compound  space group  functional  remark  ΔHf [eV atom⁻¹]
ordered W0.5Mo0.5SeTe  P-6m2, hexagonal  DFT (LDA)  doubtful: it includes the strain energy of another functional's geometry  -0.34